Calculated properties

Compound, Case, Theory, Long-wave refractive index by independent particles, Long-wave birefringence by independent particles
monoclinic NbAlO4, "gap: HSE06, wavelength: 589, thickness: 500", "r2SCAN with independent particles and HSE06's gap, at long wavelengths", 1.969, 0.076